Simulation summary

HgAsP (space group Pna2$_{1}$, orthorhombic) | r²SCANh | enthalpy of formation: 0.03 eV atom⁻¹
Rb$_{2}$FeGeO$_{4}$ (space group I$\bar{4}$, tetragonal) | r²SCAN+U | enthalpy of formation: -1.86 eV atom⁻¹
Sr$_{2}$Hg (space group Pnma, orthorhombic) | r²SCAN | enthalpy of formation: -0.40 eV atom⁻¹
HgBr$_{2}$ (space group P$\bar{3}$m1, trigonal) | r²SCAN+rVV10 | enthalpy of formation: -0.52 eV atom⁻¹; vs observed: HgBr2 (Cmc21): formation enthalpy = -40.8 kcal/mol (single crystal, 298 K)
MgZn$_{2}$In$_{9}$As$_{3}$Se$_{12}$ (space group P1, triclinic) | r²SCAN+rVV10 | enthalpy of formation: -0.67 eV atom⁻¹
Nb$_{6}$InSb (space group Pm$\bar{3}$, cubic) | r²SCAN | enthalpy of formation: -0.20 eV atom⁻¹
hexagonal GaTe (space group P63/mmc) | HSE06+D3 | enthalpy of formation: -0.39 eV atom⁻¹; vs observed: GaTe (C2/m): formation enthalpy = -78 kJ/mol (298 K, calorimetry)
Ga2Ge2As (space group I41/amd) | r²SCAN | enthalpy of formation: -0.13 eV atom⁻¹
CuSbSe (space group Pnma, orthorhombic) | r²SCAN+rVV10 | enthalpy of formation: -0.15 eV atom⁻¹
SrYTiN3 (space group C2/c) | r²SCAN | enthalpy of formation: -1.64 eV atom⁻¹
NaBa$_{2}$WO$_{4}$N (space group P4mm, tetragonal) | r²SCAN | enthalpy of formation: -2.32 eV atom⁻¹
InTi$_{2}$O$_{5}$ (space group C2/m, monoclinic) | r²SCAN | enthalpy of formation: -2.86 eV atom⁻¹
LaScPd2BiSb (space group P-4m2) | r²SCAN | enthalpy of formation: -1.06 eV atom⁻¹
ZnIn$_{2}$Ga$_{2}$As$_{4}$Te (space group P1, triclinic) | r²SCAN+rVV10 | enthalpy of formation: -0.39 eV atom⁻¹
c-Zr3N4 (space group I-43d) | r²SCAN+rVV10 | enthalpy of formation: -1.84 eV atom⁻¹
HfW$_{2}$N$_{4}$ (space group Pbcm, orthorhombic) | r²SCAN | enthalpy of formation: -1.15 eV atom⁻¹
Y$_{3}$InTe$_{6}$ (space group I4$_{1}$/amd, tetragonal) | r²SCAN | enthalpy of formation: -1.34 eV atom⁻¹
Dy2MgPd2 (space group P4/mbm) | r²SCAN | enthalpy of formation: -0.81 eV atom⁻¹
LiSiB$_{3}$ (space group R$\bar{3}$m, rhombohedral) | r²SCAN | enthalpy of formation: -0.17 eV atom⁻¹
Na$_{2}$HgSiO$_{4}$ (space group I$\bar{4}$2m, tetragonal) | r²SCAN | enthalpy of formation: -1.96 eV atom⁻¹
CsRb$_{3}$CaP (space group P4/nmm, tetragonal) | r²SCAN | enthalpy of formation: -0.46 eV atom⁻¹
YNi$_{4}$B (space group P6/mmm, hexagonal) | GGA-PBEsol | enthalpy of formation: -0.51 eV atom⁻¹
Sr2AlTa3O11 (space group R-3c) | r²SCAN | enthalpy of formation: -3.26 eV atom⁻¹
KYCu$_{2}$P$_{2}$ (space group P$\bar{3}$m1, trigonal) | r²SCAN+rVV10 | enthalpy of formation: -0.86 eV atom⁻¹